First-principles data

indium at the (10-13)[1-210] symmetric tilt grain boundary in hcp ruthenium, one solute atom per 0.67 nm² / RPBE (remark: the same calculation in r2SCAN missed its lab check) / E_seg,min (from a bulk Ru substitutional site, negative if bound) -0.87 eV
Cl at the coincidence interface of Ru(0001) with Ti(0001), substituting for Ru 0.4 Å from the interface plane, one solute atom per 1.01 nm², matched at 16:13 surface cells, rotated by 13.9°, Ti strained by 2.2% and 2.2% / r²SCAN (remark: not checked against measurements; an idealized interface, with no sites tried inside the Ti; a lower structure may exist; a lower, rearranged form isn't counted) / segregation energy ΔE_seg from a bulk Ru substitutional site (negative if bound) -1.86 eV
vanadium at the coincidence-lattice interface of ruthenium (0001) with the titanium-terminated (111) face of TiN, substituting on the most compressed Ru site, one solute atom per 1.01 nm², matched at 16:13 surface cells, rotated by 13.9°, TiN strained by 0.3% and 0.3% / r²SCAN (remark: not checked against measurements; an idealized interface, with no sites tried inside the TiN) / segregation energy ΔE_seg from a bulk Ru substitutional site (negative if bound) -0.07 eV